Sn$_{5}$C$_{3}$Ge$_{2}$ in P3m1, no. 156
functional: DFT (PBEsol)
density of states within about 0.4 eV of the Fermi level: 0.227 states/eV per atom

MoNi$_{14}$Ga intermetallic in P4/mmm, no. 123, Ni-site Co (CoNi) (site 1 of 5), 1 in 28
functional: r2SCAN meta-GGA
density of states within about 0.4 eV of the Fermi level: 0.948 states/eV per atom
spin polarisation near the Fermi level: -54.77 %
net spin moment of the cell: 13.67 μB
largest spin moment on one atom: 2.175 μB

Ba$_{2}$MgAg$_{2}$ intermetallic in P4/mbm, no. 127
functional: v2-sregTM
density of states within about 0.4 eV of the Fermi level: 0.754 states/eV per atom

Ti2PtNiAl2 in P-6m2, neutral Ti-on-Pt antisite, 36-atom cell
functional: HSEsol
density of states within about 0.4 eV of the Fermi level: 0.517 states/eV per atom

TiTaN (titanium tantalum nitride) in P4/nmm, no. 129
functional: DFT (PBEsol)
density of states within about 0.4 eV of the Fermi level: 0.504 states/eV per atom

Ba2Al in I4/mmm, Zn substituting for Al, 1 in 9
functional: HSE06 hybrid DFT
density of states within about 0.4 eV of the Fermi level: 0.727 states/eV per atom

MnFe$_{5}$Ni$_{4}$ intermetallic in P4/mmm, no. 123, Ni-site Co (CoNi) (next to 4 Fe, 4 Mn and 4 Ni), 12.5% Co
functional: DFT (PBEsol)
density of states within about 0.4 eV of the Fermi level: 1.070 states/eV per atom
spin polarisation near the Fermi level: 3.36 %
net spin moment of the cell: 29.61 μB
largest spin moment on one atom: 2.428 μB

ScRhCuSi$_{2}$ (scandium rhodium copper silicide) in I$\bar{4}$m2, no. 119, neutral Si antisite on the Rh site (SiRh), 25-atom cell
functional: SCAN+rVV10
density of states within about 0.4 eV of the Fermi level: 0.437 states/eV per atom